According to r2SCAN, fcc Cu(111) / ≈10 Å melt-quenched a-Ti2ON / fcc Cu(111) (lowest-energy of 3 small samples, listed bottom to top, close-packed rows parallel, both leads aligned) (remark: this method missed its lab check; a learned potential made the glass) has a rigid work of separation (at the weakest rigid cut) of 2.69 J/m², a relaxed work of separation (at the weakest rigid cut) of 1.79 J/m², a rigid work of separation (between the lower Cu and the Ti2ON) of 2.69 J/m² and a rigid work of separation (between the Ti2ON and the upper Cu) of 2.76 J/m².
According to PBEsol on rescaled r2SCAN geometries, brittle cleavage parallel to the (0001) crystallographic plane of SiO2 (space group P3121) (low-quartz structure, two oxygen-terminated surfaces formed by separating planes initially 0.54 Å apart) (remark: not checked against measurements) has a rigid work of separation (both faces together, unrelaxed) of 6.56 J/m² and a peak traction (in rigid separation, estimated at r2SCAN's peak opening) of 52.5 GPa.
According to PBEsol, the C11b MoSi2(110) / about 5 Å of melt-quenched TiN / C11b MoSi2(110) junction (lowest total energy among 3 small samples, stack order bottom → top, close-packed rows aligned parallel) (remark: the same calculation in r2SCAN missed its lab check; a learned potential made the glass; the film has reacted with the leads) has a rigid work of separation (at the weakest rigid cut) of 3.29 J/m², a relaxed work of separation (at the weakest rigid cut) of 2.41 J/m², a rigid work of separation (between the lower MoSi2 and the TiN) of 3.63 J/m² and a rigid work of separation (between the TiN and the upper MoSi2) of 3.57 J/m².
At the RPBE level, the fcc Rh(111) / about 15 Å of melt-quenched TiN / fcc Rh(111) junction (the lowest in energy of 3 small samples, listed from the bottom up, close-packed rows parallel, the two leads aligned) (remark: the same calculation in r2SCAN missed its lab check; a learned potential made the glass; the film is partly ordered) shows a rigid work of separation (at the weakest rigid cut) of 2.83 J/m², a relaxed work of separation (at the weakest rigid cut) of 2.70 J/m², a rigid work of separation (between the lower Rh and the TiN) of 4.63 J/m² and a rigid work of separation (between the TiN and the upper Rh) of 4.06 J/m².
At the r2SCAN level, the CsCl-type RuAl(110) / about 5 Å of melt-quenched TaN / CsCl-type RuAl(110) junction (lowest total energy among 3 small samples, stack order bottom → top, close-packed rows aligned parallel) (remark: this method missed its lab check; a learned potential made the glass; the film has reacted with the leads; it has moments that may be an artifact) shows a rigid work of separation (at the weakest rigid cut) of 4.44 J/m², a relaxed work of separation (at the weakest rigid cut) of 3.50 J/m², a rigid work of separation (between the lower RuAl and the TaN) of 4.44 J/m² and a rigid work of separation (between the TaN and the upper RuAl) of 4.79 J/m².
At the r2SCAN+rVV10 on r2SCAN geometries level, brittle cleavage parallel to the (001) crystallographic plane of Ga2O3 (gallium oxide) (space group C2/m) (β-Ga2O3 structure, b < c < a, β = 104°, cleaved between atomic layers 0.71 Å apart, both surfaces O-terminated) (remark: not checked against measurements) shows a rigid work of separation (both faces together, unrelaxed) of 5.27 J/m² and a peak traction (in rigid separation, estimated at r2SCAN's peak opening) of 35.8 GPa.
According to RPBE, the hcp Ru(0001) / about 10 Å of melt-quenched W5Si3 / hcp Ru(0001) junction (the lowest in energy of 3 small samples, listed from the bottom up, close-packed rows parallel) (remark: the same calculation in r2SCAN missed its lab check; a learned potential made the glass) has a rigid work of separation (at the weakest rigid cut) of 4.30 J/m², a relaxed work of separation (at the weakest rigid cut) of 3.35 J/m², a rigid work of separation (between the lower Ru and the W5Si3) of 4.53 J/m² and a rigid work of separation (between the W5Si3 and the upper Ru) of 4.45 J/m².
At the PBEsol level, the bcc W(110) / about 10 Å of melt-quenched W2C / bcc W(110) junction (the lowest in energy of 3 small samples, listed from the bottom up, close-packed rows parallel) (remark: the same calculation in r2SCAN missed its lab check; a learned potential made the glass; the film has reacted with the leads) shows a rigid work of separation (at the weakest rigid cut) of 6.09 J/m², a relaxed work of separation (at the weakest rigid cut) of 5.01 J/m², a rigid work of separation (between the lower W and the W2C) of 7.04 J/m² and a rigid work of separation (between the W2C and the upper W) of 6.09 J/m².
According to PBEsol, the C54 TiSi2(001) / about 5 Å of melt-quenched TaN / C54 TiSi2(001) junction (the lowest in energy of 3 small samples, listed from the bottom up, close-packed rows parallel, with a the shortest axis and c the longest) (remark: the same calculation in r2SCAN missed its lab check; a learned potential made the glass; the film is partly ordered; the film has reacted with the leads) has a rigid work of separation (at the weakest rigid cut) of 4.00 J/m², a rigid work of separation (between the lower TiSi2 and the TaN) of 4.76 J/m² and a rigid work of separation (between the TaN and the upper TiSi2) of 4.00 J/m².
At the r2SCAN level, the Si-terminated fluorite NiSi2(111) / about 10 Å of melt-quenched TaN / Si-terminated fluorite NiSi2(111) junction (mean of 3 small samples, listed from the bottom up, close-packed rows parallel, the two leads twinned) (remark: this method missed its lab check; a learned potential made the glass) shows a rigid work of separation (at the weakest rigid cut) of 2.63 J/m² and a relaxed work of separation (at the weakest rigid cut) of 2.35 J/m².
At the PBEsol on rescaled r2SCAN geometries level, brittle cleavage parallel to the (211) crystallographic plane of ZrC (zirconium carbide) (space group Fm-3m) (a cut that shares one atomic plane's atoms between the two sides, with C outermost on one side and Zr on the other) (remark: not checked against measurements; may be of another magnetic state; this cut was chosen for its relaxed work, and a flat one may break fewer bonds) shows a rigid work of separation (both faces together, unrelaxed) of 9.28 J/m² and a peak traction (in rigid separation, estimated at r2SCAN's peak opening) of 53.4 GPa.
According to r2SCAN, brittle cleavage parallel to the (11-20) crystallographic plane of LiNbO3 (lithium niobium oxide) (space group R3c) (LiNbO3-type structure, a corrugated cut whose sides interlock by 0.73 Å, with O outermost on both sides) (remark: not checked against measurements; this cut was chosen for its relaxed work, and a flat one may break fewer bonds) has a rigid work of separation (both faces together, unrelaxed) of 4.06 J/m², a peak traction (in rigid separation) of 26.8 GPa, an opening at the peak traction of 0.6 Å and a rigid work of separation per broken bond of 0.87 eV.
At the RPBE level, fcc Ir(111) / ≈10 Å melt-quenched a-Ta3SiN2 / fcc Ir(111) (lowest-energy of 3 small samples, listed bottom to top, close-packed rows parallel, both leads aligned) (remark: the same calculation in r2SCAN missed its lab check; a learned potential made the glass) shows a rigid work of separation (at the weakest rigid cut) of 3.15 J/m², a relaxed work of separation (at the weakest rigid cut) of 2.98 J/m², a rigid work of separation (between the lower Ir and the Ta3SiN2) of 4.83 J/m² and a rigid work of separation (between the Ta3SiN2 and the upper Ir) of 5.30 J/m².
According to RPBE, the MnP-type NiSi(010) / about 10 Å of melt-quenched TiN / MnP-type NiSi(010) junction (lowest total energy among 3 small samples, stack order bottom → top, close-packed rows aligned parallel) (remark: the same calculation in r2SCAN missed its lab check; a learned potential made the glass) has a rigid work of separation (at the weakest rigid cut) of 2.48 J/m², a relaxed work of separation (at the weakest rigid cut) of 1.78 J/m², a rigid work of separation (between the lower NiSi and the TiN) of 2.93 J/m² and a rigid work of separation (between the TiN and the upper NiSi) of 2.48 J/m².
At the r2SCAN level, the fcc Ir(111) / about 5 Å of melt-quenched TaN / fcc Ir(111) junction (mean of 3 small samples, listed from the bottom up, close-packed rows parallel, the two leads twinned) (remark: this method missed its lab check; a learned potential made the glass) shows a rigid work of separation (at the weakest rigid cut) of 3.45 J/m² and a relaxed work of separation (at the weakest rigid cut) of 2.23 J/m².
At the RPBE level, the bcc Mo(110) / about 10 Å of melt-quenched TaN / bcc Mo(110) junction (the lowest in energy of 3 small samples, listed from the bottom up, close-packed rows parallel) (remark: the same calculation in r2SCAN missed its lab check; a learned potential made the glass) shows a rigid work of separation (at the weakest rigid cut) of 3.89 J/m², a relaxed work of separation (at the weakest rigid cut) of 2.80 J/m², a rigid work of separation (between the lower Mo and the TaN) of 3.89 J/m² and a rigid work of separation (between the TaN and the upper Mo) of 4.77 J/m².